{"formula": "Ga2 Mg2 O5", "sg": "R3m, No. 160", "xc": "HSE06", "calculated bandgap [eV]": 4.1}
{"formula": "Ba2AgAuO4", "sg": "C2/m", "case": "+2.25% shear strain between [100] and [001]", "xc": "PBE0+SOC", "calculated bandgap [eV]": 2.8}
{"formula": "LaLuNb2O8", "sg": "Cm", "case": "+1% biaxial strain in the (001) plane", "xc": "HISS", "calculated bandgap [eV]": 5.0}
{"formula": "Mo1 O4 W1", "sg": "Imm2, No. 44", "xc": "PBEsol", "volume per atom [Å³ per atom]": 17}
{"formula": "Ca1 Cd1 Cu4 O6", "sg": "Pmm2, No. 25", "case": "biaxially strained by +3% in the (100) plane", "xc": "r²SCAN", "volume per atom [Å³ per atom]": 12}
{"formula": "In4Ga2AlAsSb6", "sg": "Cm", "xc": "r²SCAN", "average distance between Ga and its 4 nearest neighbours [angstrom]": 2.670, "average distance between In and its 4 nearest neighbours [angstrom]": 2.797}
{"formula": "nitrogen dioxide", "sg": "P-1, No. 2", "case": "external pressure of 4 GPa", "xc": "rVV10", "lowest zone-centre optic mode frequency (negative when imaginary) [1/cm]": 109.0}
{"formula": "O7 Sb4", "sg": "P-1, No. 2", "case": "same cell size and shape as Bi4O7", "xc": "HSE06", "calculated minimum direct energy gap [eV]": 3.632}
{"formula": "Co6 Sn3 Ti1 V2", "sg": "Immm, No. 71", "case": "external pressure of 4 GPa", "xc": "r²SCAN", "lowest zone-centre optic mode frequency (negative when imaginary) [1/cm]": 60.75}
{"formula": "Ge1 La1 Rh1 Y1", "sg": "Amm2, No. 38", "xc": "r²SCAN", "volume per atom [Å³ per atom]": 24}
{"formula": "Al4 Li3 Si1 Sr2", "sg": "P-4m2, No. 115", "xc": "r2SCAN+rVV10", "mean density of states in a window of roughly ±0.2 eV centred on EF [states/eV per atom]": 0.386}
{"formula": "Ga2 N2 Nb1 Zr3", "sg": "P3m1, No. 156", "xc": "AM05", "mean density of states in a window of roughly ±0.2 eV centred on EF [states/eV per atom]": 0.470}
{"formula": "Fe1 Rh1 Zr2", "sg": "P4/mmm, No. 123", "xc": "PBEsol", "c12 [GPa]": 129.4, "c13 [GPa]": 135.8, "c33 [GPa]": 245.4, "c44 [GPa]": 41.59, "maximum local spin moment [μB]": 1.068, "Poisson's ratio νH in the Hill approximation": 0.371}
{"formula": "Ge1 Si7", "sg": "Cmm2, No. 35", "xc": "PET-OMAD-S (machine-learned potential)", "remark": "without LO-TO splitting", "ω_max(Γ) [1/cm]": 505}
{"formula": "As1 B2 N1", "sg": "P-4m2, No. 115", "case": "external pressure of 2.5 GPa", "xc": "HSE06", "calculated minimum direct energy gap [eV]": 0.892}
{"formula": "Ca1 Pb1 S4 Sr2", "sg": "P2/m, No. 10", "xc": "r²SCAN", "static dielectric constant": 17}
{"formula": "CsNaZn2P2", "sg": "P4mm", "xc": "HSE06", "calculated minimum direct energy gap [eV]": 1.245}
{"formula": "Mo4 W1", "sg": "C2/m, No. 12", "xc": "r²SCAN", "lattice constant a [angstrom]": 13.01, "cell parameter along the b axis [angstrom]": 4.457, "cell length c [angstrom]": 2.734, "density [g/cm3]": 12.01, "nearest-neighbor distance averaged over all atoms [angstrom]": 2.730, "β (conventional cell) [degrees]": 98.03}
{"formula": "BaLaCu2Bi2", "sg": "P-3m1", "xc": "r²SCAN", "heat of formation [eV atom⁻¹]": -0.7}
{"formula": "rhombohedral LaGaO3", "sg": "R-3c", "case": "+2.4% biaxial strain in the (0001) plane", "xc": "PBEsol", "lowest zone-centre optic mode frequency (negative when imaginary) [1/cm]": 58.98, "ε∞ (isotropic average)": 5.174, "zero-frequency electronic refractive index (directional average)": 2.275, "birefringence Δn (ne − no)": -0.076}
{"formula": "S2 Se1 Te2 Zn5", "sg": "R3m, No. 160", "xc": "AK13", "average electron effective mass [m_e]": 0.25}
{"formula": "Sc3Ni2Cd", "sg": "P4/mmm", "xc": "BLYP", "lowest zone-centre optic mode frequency (negative when imaginary) [1/cm]": 76.74}
{"formula": "SrAuAl3", "sg": "I4mm", "xc": "PBEsol", "electrical resistivity at 300 K [micro-ohm cm]": 13}
{"formula": "C1 Nb1 Ru1 Ti1", "sg": "P-6m2, No. 187", "xc": "HSEsol", "volume per atom [Å³ per atom]": 13}